compound; space group; case; method; result
InSe; -; sheet, -0.5% biaxial strain in its plane; GGA-PBE; lowest Γ-point phonon frequency excluding acoustic modes (imaginary reported as negative) 36.74 cm^-1
InAlPAs; Pmm2; -; PET-MAD-S 1.6 (machine-learned potential); lowest Γ-point phonon frequency excluding acoustic modes (imaginary reported as negative) 83.48 cm^-1
BaPbZr2O6; Pmm2; -; SevenNet-l3i5 (machine-learned potential); lowest Γ-point phonon frequency excluding acoustic modes (imaginary reported as negative) 47.85 cm^-1
ZrTiCu2; Pmma; -; PET-OMat-S (machine-learned potential); lowest Γ-point phonon frequency excluding acoustic modes (imaginary reported as negative) 45.82 cm^-1
Al2As3Ga; #156; +2.4% (0001) biaxial strain; WC; lowest Γ-point phonon frequency excluding acoustic modes (imaginary reported as negative) 58.77 cm^-1
CdBe2N2; P-3m1; -; GGA-PBEsol; "lowest Γ-point phonon frequency excluding acoustic modes (imaginary reported as negative) 105.7 cm^-1; orientationally averaged electronic relative permittivity εr,∞ 7.519; directionally averaged long-wavelength refractive index 2.742"
LaNaS6Ti2; #123; -; MACE-MPA-0 (machine-learned potential); lowest Γ-point phonon frequency excluding acoustic modes (imaginary reported as negative) -106.5 cm^-1
ordered W0.5Mo0.5; #65; +3% (010) biaxial strain; DFT-LDA; lowest Γ-point phonon frequency excluding acoustic modes (imaginary reported as negative) 114.1 cm^-1
gallium(II) telluride; -; two-dimensional crystal, +2.4% in-plane biaxial strain; DFT-LDA; lowest Γ-point phonon frequency excluding acoustic modes (imaginary reported as negative) 44.25 cm^-1
MoO6Te; #65; -; PET-MAD-S 1.6 (machine-learned potential); lowest Γ-point phonon frequency excluding acoustic modes (imaginary reported as negative) -302.8 cm^-1
Al3Ru2Ti; #47; -; PET-OMat-S (machine-learned potential); lowest Γ-point phonon frequency excluding acoustic modes (imaginary reported as negative) -113.2 cm^-1
BaO2STi; #25; -; GGA-PBE; "lowest Γ-point phonon frequency excluding acoustic modes (imaginary reported as negative) -64.83 cm^-1; orientationally averaged electronic relative permittivity εr,∞ 6.412; directionally averaged long-wavelength refractive index 2.532"
CGeSn2; #115; -; PET-OMat-S (machine-learned potential); lowest Γ-point phonon frequency excluding acoustic modes (imaginary reported as negative) 73.70 cm^-1
ceria (cerium dioxide); #225; uniaxially strained by +2% along [110]; r2SCAN meta-GGA; lowest Γ-point phonon frequency excluding acoustic modes (imaginary reported as negative) 258.2 cm^-1
Si4Ti3W; #6; -; PET-OMAD-S (machine-learned potential); lowest Γ-point phonon frequency excluding acoustic modes (imaginary reported as negative) 139.8 cm^-1
AlGa2In3S3Se3; #8; -; PET-MAD-S 1.6+D3(BJ) (machine-learned potential); lowest Γ-point phonon frequency excluding acoustic modes (imaginary reported as negative) 54.78 cm^-1
N3Nb2Ta; #155; under biaxial strain of -3% in the (0001) plane, other dimensions fixed; GGA-PBEsol; lowest Γ-point phonon frequency excluding acoustic modes (imaginary reported as negative) 261.9 cm^-1
delafossite AgScO2; R-3m; -; SevenNet-0 (machine-learned potential); lowest Γ-point phonon frequency excluding acoustic modes (imaginary reported as negative) 91.07 cm^-1
marcasite-type ruthenium diarsenide; #58; -; GGA-PBE; lowest Γ-point phonon frequency excluding acoustic modes (imaginary reported as negative) 125.1 cm^-1
ordered Sn1.5Ge0.5C; #156; -; PET-OMat-S (machine-learned potential); lowest Γ-point phonon frequency excluding acoustic modes (imaginary reported as negative) 19.70 cm^-1
HfTi3CN; Amm2; -; PET-OMAD-S (machine-learned potential); lowest Γ-point phonon frequency excluding acoustic modes (imaginary reported as negative) 111.1 cm^-1
CaPbTe2; #123; -; PET-OMAD-S (machine-learned potential); lowest Γ-point phonon frequency excluding acoustic modes (imaginary reported as negative) 28.08 cm^-1
AuPb4Rh; #97; -; PET-OMat-S (machine-learned potential); lowest Γ-point phonon frequency excluding acoustic modes (imaginary reported as negative) 33.42 cm^-1
ordered Sn0.25Si0.75O2; #5; -; rigid-ion Morse (force field); lowest Γ-point phonon frequency excluding acoustic modes (imaginary reported as negative) 87.36 cm^-1